Calculated properties

Formula, Symmetry, Case, Theory, Remark, Result
a-In-Zn-O (cation ratio In:Zn = 1:5), -, "Zn atom (bonded to 4 O; 2.83 Å from the defect) at interstitial H (charge +1; as a hydroxyl; nearest metals Zn at 2.4 Å, Zn at 2.4 Å, Zn at 2.5 Å, Zn at 2.8 Å and Zn at 2.8 Å)", LAK on r2SCAN geometries, such values missed their lab check; a learned potential made the glass, QCC C_Q for Zn-67 25.6 MHz
gaseous Hf(NMe2)3(OSiH3), -, name: tris(dimethylamido)(siloxo)hafnium, ωB97M-V//ωB97X-D3(BJ), -, "ΔE_relax (cation, neutral geometry → cation geometry) -0.80 eV"
(101) surface of α-cristobalite SiO2 with 4.9 Q³ silanols/nm², -, "band of the rock of CH3 bonded to Si (mixed with the antisymmetric Si-C stretch of CH3 bonded to Si; the 3rd highest in wavenumber of 3 such; 2 modes per cell) at the reacting site before the step O-SiMe3* + MoO2Cl2 → O-MoO2Cl* + SiMe3Cl (earlier: SiMe3(NMe2) binds at O-H and loses NMe2 as HNMe2), in-plane cell area of 1.6 nm²", r2SCAN+rVV10, "less sure, as it couples to atoms that were held", portion of the band attributable to the stated motion 64 %
CH2CH(CH2)O* dissociation to CH2CHCH2* + O* at the (100) surface of rhodium, -, -, RPBE//rev-vdW-DF2, not checked against measurements, reaction energy for separately adsorbed reactants and products -0.59 eV
"(NH2 + H)/AlN(10-10) at full coverage (one NH2 atop each surface Al, one H atop each surface N)", -, "band of the bend of NH bonded to three Al (the 3rd highest in wavenumber of 4 such; one mode per cell) at the reacting site after the step N-H* + HfCl4 → N-HfCl3* + HCl, in-plane cell area of 0.9 nm²", PBEsol, not checked against measurements; the product may have lower forms, IR intensity per cell with the field normal to the surface 7.6 km/mol
"partially F-substituted Ge(111):H (one H per top Ge atom, 7.2 H nm⁻² exchanged for F)", -, surface area of 1.25 nm² per cell, HSE06//r2SCAN+rVV10, r2SCAN+rVV10 missed its lab check on level shifts, "vacuum-level shift ΔE_vac from the unmodified surface, with the slab-interior potential as reference 2.97 eV"
monoclinic zirconia, -, "Zr-site Pd, charge -3, spin 1/2, about C1 symmetry, nucleus: O with 2 Zr at 1.95 to 2.06 Å and 1 Pd at 2.09 Å, 2.09 Å from the atom with the most spin", r2SCAN on HSE06 geometries, in a test radical the isotropic part was over 25% off the all-electron value, isotropic ¹⁷O HFCC -47.3 MHz; anisotropic part b of the ¹⁷O hyperfine interaction (A∥ = a_iso + 2b) -6.80 MHz
theta-alumina, -, "Br at an interstitial site, in the most stable geometry along its diffusion pathway", HSE06, not checked against measurements, "lowest principal value of the elastic dipole tensor for q = +1, E_F = E_VBM (positive = expansive) 9.2 eV; median eigenvalue of P_ij for q = +1 and E_F = E_v (positive = lattice expansion) 20.1 eV; elastic dipole tensor, max. principal value (q = +1, E_F at VBM, > 0 for expansion) 46.0 eV"
zinc-blende gallium arsenide, F-43m, "Ga-site W, charge +1, spin 1, about Td symmetry, nucleus: Ga with 4 As at 2.45 to 2.49 Å, 4.04 Å from the atom with the most spin, mean of 12 alike", DD-PBE0 on HSE06 geometries, -, net spin within the atom's Voronoi cell 0.023 electrons
the transition state of the gas-phase protolysis Pt(MeCp)(CH3)3 + CH3CH2OH → Pt(CH3CH2O)(CH3)3 + MeCpH, -, singlet path; MeCpH: 1-methylcyclopentadiene, ωB97X-D3(BJ), -, forming H–C bond length 1.23 Å; Mayer's bond order for the nascent hydrogen-carbon bond 0.66
reaction NH* + O* → OH* + N* on Sc/Si-terminated ScSi(010) (axes c < a < b), -, -, harmonic transition-state theory on optB88-vdW//rev-vdW-DF2, the same calculation in rev-vdW-DF2 missed its lab check on barriers, log10 of the reverse reaction rate per site in s⁻¹ at unit coverages and 300 °C 12.7
c-silicon, -, "Li at an interstitial site next to substitutional Pt, charge -1, spin 1, about Cs symmetry, nucleus: Si with 4 Si at 2.35 to 2.37 Å, 3.7 Å from the atom with the most spin, mean of 2 alike", HSE06, "the ground state is unsure; sensitive to the k-mesh; rough, as it's sensitive to the k-mesh; the isotropic part lacks core polarization", ²⁹Si isotropic hyperfine coupling constant -19.9 MHz; ²⁹Si anisotropic hyperfine parameter b (with A∥ = a + 2b) -2.05 MHz
ScF3(100) surface at its five-coordinated site, -, "ligand transfer F* + HBr → Br* + HF, which hands Br to a top Sc atom (originally bonded to 5 F), surface area of 1.62 nm² per cell", RPBE//r2SCAN+rVV10, r2SCAN+rVV10 missed its lab check on barriers; a higher saddle may lie on the way; a lower path may exist; the saddle covers only a later part of the step; the saddle may be that of another motion, "forward activation energy, relative to the initial state (IS) 0.70 eV; transition-state energy relative to the separated reactants 0.38 eV"
"InGaZnO4 (amorphous, quench rate = 3 K/ps)", -, "Zn atom (neighbours O at 1.96, 2.02 and 2.03 Å; H at 1.61 Å; nearest metal Zn at 2.65 Å; 1.61 Å from the defect) at an O vacancy with one H 2.1 Å away (charge -1; as H on metal; the missing O was bonded to 2 In, 1 Ga and 1 Zn; the metals nearest to the vacant site are In at 1.3 Å, In at 2.1 Å, Ga at 2.3 Å, Zn at 2.7 Å and Ga at 3.4 Å)", LAK on r2SCAN geometries, "such values missed their lab check; a learned potential made the glass; metals trap two of the electrons, and in HSE06 such forms are almost never as stable as charge +1", QCC C_Q for Zn-67 -14.7 MHz; η_Q 0.24
short-circuited Ru(0001)/Hf0.5Zr0.5O2(111)/Ru(0001) capacitor with a polar Pca2_1 film, -, "6 cation planes thick, ordered alloy, hcp Ru strained to fit the film, abrupt single-domain model, polarization counted from cubic fluorite, with Mo in place of the metal of the electrode's first plane at its top interface, polarized toward the top interface, at the interface that the polarization points away from", r2SCAN+rVV10, not checked against measurements, areal density of O(film)–Ru(electrode) contacts 11.0 per nm²; shortest O(film)–Ru(electrode) distance 1.99 Å; average contact length d_avg from oxygen in the film to ruthenium in the electrode 2.18 Å; areal density of Zr(film)–Ru(electrode) contacts 17.7 per nm²; shortest Zr(film)–Ru(electrode) distance 2.91 Å; average contact length d_avg from zirconium in the film to ruthenium in the electrode 3.41 Å
NiSi(010) slab with one I atom substituted at the Ni site 3.3 Å below its Ni/Si-terminated surface, -, unit cell with b < a < c, BEEF-vdW on rescaled rev-vdW-DF2 geometries, "the same calculation in rev-vdW-DF2 missed its lab check on pure metals; metastable, as a structure with a displaced host atom lies over 1 eV lower", "E_sub (I from HI(g) − ½ H2(g), Ni to FM bulk Ni) 5.95 eV"
ordered Ga0.75Al0.25P, P-43m, "Ga-site Mg, ordered alloy", r2SCAN with HSE06 band edges + a hydrogenic model with r2SCAN's band mass, this method missed its lab check, acceptor ionization energy (0/-) 0.08 eV; (0/-) acceptor level below the conduction band 2.21 eV
Pt_5 adsorbed on pristine rutile TiO2(110), -, without surface reaction, r2SCAN+rVV10, this method missed its lab check; depends on the slab's thickness, "total energy difference, heaped or upright configuration minus flat-lying configuration -0.67 eV"
rhombohedral barium titanate, -, Ti-site Pd, DD-RSH-CAM, this charge state isn't settled, "Pd–O nearest-neighbour bond length for charge +2 1.95 Å; Pd off-site displacement, q = +2 0.17 Å; Pd–O nearest-neighbour bond length for charge 0 1.97 Å; Pd off-site displacement, q = 0 0.18 Å; Pd–O nearest-neighbour bond length for charge -2 2.20 Å; Pd off-site displacement, q = -2 0.14 Å"
Si–H bond cleavage in the silicon cluster model SiH2(SiH3)-H by NH2O⁻ in aqueous solution, -, "associative pathway, 3 additional explicit waters, etchant concentration 1 mol/L", B3LYP-D4/C-PCM, this method missed its lab check, ΔG at 25 °C from the lower to the upper of the two points defining the ωB97M-V barrier 77.4 kJ mol⁻¹
CoSi (cobalt monosilicide), P213, "interstitial N (N_i) diffusion, N surrounded by 3 Si and 3 Co at the rate-determining saddle point for three-dimensional diffusion", r2SCAN, "rough, from a coarse k-mesh", relaxation volume 9.4 Å3
abstraction reaction Ti(CH3)Cl3 + CH3 → Ti(CH2)Cl3 + CH4 in the gas phase, -, -, ωB97X-D3(BJ), -, Hirshfeld stockholder charge on the first product's titanium atom 0.43 e; new C–H bond length in the second product 1.10 Å; second-product Mayer bond order for the newly created C–H bond 1.00; net charge on C in the second product from Hirshfeld population analysis -0.17 e
an O dangling bond (backed by one Si) near the interface of SiO2 on Si(001) (model 3), -, "5.3 Å into the amorphous SiO2 from interface 1, total charge 0, reaction: O-H + H′2 → O-H′ + HH′", RPBE + transition-state theory with a kT/h prefactor, one path at one site in one model; the products have a lower arrangement; the same calculation in HSE06 missed its lab check, "log10 k_r (s⁻¹, ZPE-corrected, T = 125 °C) -22.0; log10 k_r (s⁻¹, ZPE-corrected, T = 400 °C) -7.5"
Si substituting for Al at the metastable form of the coincidence interface of Al-terminated θ-CuAl2(001) with N-terminated WC-type TaN(0001), -, "one solute atom per 1.08 nm², matched at 3:15 surface cells, rotated by 15°, TaN strained by 0.1% and -3.7%", RPBE, "not checked against measurements; an idealized interface, with no sites tried inside the TaN; the clean interface may be only metastable; a lower structure may exist", "lowest segregation energy, referenced to a substitutional site in bulk CuAl2 (negative values favour segregation) -0.31 eV"